When an intermediate of the gas-phase silylation Pt(acac)2 + SiH4 → Pt(SiH3)(acac) + Hacac (singlet, whose only reacting bonds are the old Pt-O and the new Pt-Si; Hacac: acetylacetone (enol), acac: acetylacetonate) is calculated with ωB97X-D3(BJ), the d(Pt–O) for the bond broken by the reaction is 1.99 angstrom, the Mayer bond index of the Pt-O bond that the reaction cleaves is 0.92, the d(H–Si) for the bond broken by the reaction is 2.57 angstrom, the Mayer bond index of the H-Si bond that the reaction cleaves is 0.09, the Pt–Si separation for the bond created by the reaction is 2.30 angstrom and the Mayer bond order (MBO) of the Pt–Si bond created during the reaction is 1.01.

We ran ωB97X-D3(BJ) on the gas-phase protolysis Pt(MeCp)(CH3)3 + HCOOH → Pt(HCOO)(CH3)3 + MeCpH (MeCpH: 1-methylcyclopentadiene) and found that its length of the newly formed Pt–O bond in the first product is 2.23 angstrom, its MBO of the newly formed Pt–O bond in product 1 is 0.62, its net atomic charge of Pt in the first product by Hirshfeld partitioning is 0.57 e, its interatomic distance R(H-C) of the newly created bond in the second product is 1.11 angstrom and its Mayer bond order of the new H-C bond in the second product is 0.92.